Simulation summary

* BaSr2Ti3O9 in P4/mmm: GLLB-SC calculated E_gap 3.9 eV
* WCo7 in Fm-3m, on the lattice of WCu7: optB88-vdW calculated E_gap 0.0 eV
* LaYH2I4 in #12: HSE03 calculated E_gap 3.4 eV
* Al2TeO6 in #162: HSE06 calculated E_gap 3.8 eV
* LaPb in I41/amd: HSE06 calculated E_gap 0.0 eV
* Ca2NiN2 in #12, +0.5% uniaxial strain along [010]: HISS (remark: doubtful) calculated E_gap 0.9 eV
* K5PtCuO2 in #123, on the lattice of K5PtAuO2: sX-LDA calculated E_gap 0.8 eV
* C20H10N2 in P-1, at 3 GPa: LDA calculated E_gap 0.7 eV
* Sn2Te3 in #166: HSEsol calculated E_gap 0.0 eV
* Bi3In3ZrTe8 in R-3m: r²SCANh calculated E_gap 0.5 eV
* Sr2ZrO2S2 in I4/mmm: CAM-B3LYP calculated E_gap 6.4 eV
* double perovskite Cs2AgAsCl6 in Fm-3m, on the lattice of Cs2AgSbCl6: LDA calculated E_gap 1.1 eV
* Ti3SSe2Te3 in #156: rev-vdW-DF2 calculated E_gap 0.0 eV
* wurtz-kesterite copper zinc silicon sulfide, -4.5% biaxial strain in the (001) plane, other dimensions held: HSE06 calculated E_gap 3.3 eV; vs measured: unstrained Cu2ZnSiS4 (β): optical gap 3.2 eV (powder, approximate, absorption edge of α/β mixture, diffuse reflectance)
* Ca6SO2I6 in #162: r²SCAN+D3(BJ) calculated E_gap 2.6 eV
* carbon in #166, +1% uniaxial strain along [0001], other dimensions held: r²SCAN+rVV10 calculated E_gap 0.0 eV; vs measured: unstrained C (phase not stated): band gap 5.3 eV